DFT results

amorphous InGaZnO₄ (a-InGaZnO₄), O atom (bonded to 1 In, 1 Ga and 1 Zn; 3.54 Å from the defect) at an O vacancy (charge 0; the missing O was bonded to 2 Ga and 1 Zn; nearest metals Ga at 1.4 Å, Ga at 1.5 Å, Zn at 2.8 Å, In at 2.9 Å and In at 3.4 Å) | r2SCAN (remark: not checked against measurements; a learned potential made the glass; includes a lasting rearrangement of the glass; with the core hole its sign may differ) | initial-state O 1s core-level binding energy shift relative to the O average in the defect-free film: 0.07 eV | initial-state oxygen 1s core-electron binding energy minus that of the same atom without the defect: -0.32 eV